First-principles data

According to ωB97M-V/SMD//B3LYP-D4 with no outer waters, the [Sc(OH)(H$_2$O)$_5$]²⁺ complex in water (octahedral, singlet) has a Sc–OH Wiberg bond index of 1.02, a smallest Sc–O(water) Wiberg bond index (WBI) of 0.29 and a maximum Sc–OH₂ Wiberg bond index of 0.36.